According to GGA-PBE, ordered Ta0.5Nb0.5C (P-6) has a DOS within ~0.4 eV of EF of 0.517 states/eV per atom.
According to GGA-PBEsol, Mn6Pt5Cu (Pmmm) (-2.4% biaxial strain in the (010) plane) has a DOS within ~0.4 eV of EF of 0.639 states/eV per atom, a spin polarization near EF of -18.04 % and a largest local magnetic moment (spin contribution) of 3.905 μB.
At the PBE+D3(BJ) level, SnReS2Se2 (P3m1) shows a DOS within ~0.4 eV of EF of 0.474 states/eV per atom.
According to r2SCAN meta-GGA, Ru4Pt2NiAl7 (P4mm) (-2.4% uniaxial strain along [110]) has a DOS within ~0.4 eV of EF of 0.418 states/eV per atom, an energy relative to the unstrained structure of 7.673 meV/atom and a σ (uniaxial, tension positive) of -7.711 GPa.
According to rev-vdW-DF2, Au3Bi2PS6 (P-3m1) has a DOS within ~0.4 eV of EF of 0.254 states/eV per atom.
According to GGA-PBEsol, a sheet of VTe2 has a DOS within ~0.4 eV of EF of 0.728 states/eV per atom, a spin polarization near EF of -1.74 % and a largest local magnetic moment (spin contribution) of 0.573 μB.
At the TPSS level, HfNb5CN5 (P3m1) (at 8 GPa) shows a DOS within ~0.4 eV of EF of 0.396 states/eV per atom.
According to GGA-PBEsol, 312 MAX phase Ti3C2Ge (biaxially strained by +0.8% in the (0001) plane) (remark: doubtful: the average over energy may be far from the value at the Fermi level itself, and can even change the other way) has a DOS within ~0.4 eV of EF of 0.310 states/eV per atom.
At the SCAN level, ordered Zr0.5Ti0.5Ge (Pmma) shows a DOS within ~0.4 eV of EF of 0.457 states/eV per atom.
At the DFT-LDA level, ordered Ta0.25Nb0.75Se2 (P2/m) (uniaxial [100] strain of -1.5%) shows a DOS within ~0.4 eV of EF of 0.641 states/eV per atom.
At the GGA-PBE level, lithium germanide (Li13Ge5) (P-3m1) (in the unit cell of Li13Sn5) shows a DOS within ~0.4 eV of EF of 0.186 states/eV per atom.
According to GGA-PBEsol, tantalum niobium carbide (Ta4Nb3C7) (R-3m) (biaxially strained by -1.5% in the (0001) plane) has a DOS within ~0.4 eV of EF of 0.329 states/eV per atom, an energy relative to the unstrained structure of 10.26 meV/atom and an avg. in-plane stress (+ = tension) of -9.885 GPa.
At the vdW-DF-C09 level, the Ti-Nb-Co compound Ti3NbCo12 (Cmmm) shows a DOS within ~0.4 eV of EF of 1.259 states/eV per atom.
According to GGA-PBE, HfNb3O8 (R-3m) has a DOS within ~0.4 eV of EF of 0.564 states/eV per atom.
According to GGA-PBE, ruthenium manganese oxide (Ru3MnO8) (C2/m) (biaxially strained by +1.5% in the (001) plane) has a DOS within ~0.4 eV of EF of 0.601 states/eV per atom, a spin polarization near EF of 4.32 %, a largest local magnetic moment (spin contribution) of 2.314 μB, an energy relative to the unstrained structure of 3.966 meV/atom and an avg. in-plane stress (+ = tension) of 4.140 GPa.
According to GGA-PBE, ordered ZrGe0.5Si1.5 (C2/m) has a DOS within ~0.4 eV of EF of 0.265 states/eV per atom.
At the r2SCAN meta-GGA level, niobium vanadium nitride (NbVN2) (P-6) (biaxially strained by -3% in the (0001) plane) shows a DOS within ~0.4 eV of EF of 0.114 states/eV per atom, an energy relative to the unstrained structure of 46.06 meV/atom and an avg. in-plane stress (+ = tension) of -26.43 GPa.
At the DFT-LDA level, L10 GaMn (P4/mmm) (remark: not the ground state) shows a DOS within ~0.4 eV of EF of 1.506 states/eV per atom and a largest local magnetic moment (spin contribution) of 2.078 μB.
According to GGA-PBEsol, Ta3CN2 (P6_3/mmc) has a DOS within ~0.4 eV of EF of 0.366 states/eV per atom and a relative energy E_rel (reference: P-3m1 ordering) of -17.64 meV/atom.
According to GGA-PBEsol, titanium tantalum carbide (Ti3Ta5C4) (P3m1) (biaxially strained by -3% in the (0001) plane) has a DOS within ~0.4 eV of EF of 0.609 states/eV per atom.
According to GGA-PBE, vanadium cobalt silicide (VCo4Si10) (I4/mmm) has a DOS within ~0.4 eV of EF of 0.404 states/eV per atom and a spin polarization near EF of 7.51 %.
According to GGA-PBE, L10 NiPt (P4/mmm) (no spin) has a DOS within ~0.4 eV of EF of 1.791 states/eV per atom and an energy with respect to the ferromagnetically initialized state of 43.93 meV per Ni atom.
At the GGA-PBE level, the W-Co-Al compound WCo2Al (Fm-3m) (AFM stacking of FM (111) layers) shows a DOS within ~0.4 eV of EF of 1.214 states/eV per atom, a largest local magnetic moment (spin contribution) of 0.476 μB and an energy relative to the ferromagnetically initialized state of 66.42 meV per Co atom.
According to PBE+D3(BJ), Mo3ReS5Se3 (Pm) (uniaxial [010] strain of +1%) has a DOS within ~0.4 eV of EF of 0.271 states/eV per atom, an energy relative to the unstrained structure of 0.671 meV/atom and a σ (uniaxial, tension positive) of 1.294 GPa.